{"compound": "C7H8O2Te", "space_group": "P-1", "system": "at 1 GPa", "method": "r²SCAN+D3(BJ)", "wavenumber of the lowest-lying optical phonon at the Brillouin zone centre (negative if imaginary) [cm-1]": 36.49}
{"compound": "Te2PtS6", "space_group": "C2/m", "system": "+0.75% axial strain in the [010] direction", "method": "HSE06+D3", "length of lattice vector a [Å]": 11.94, "unit-cell edge length b [Å]": 3.609, "lattice constant c [Å]": 11.14, "density [g/cm3]": 4.845, "⟨d_NN⟩ [Å]": 2.429, "shortest Pt–X distance (X in the first shell) [Å]": 2.351}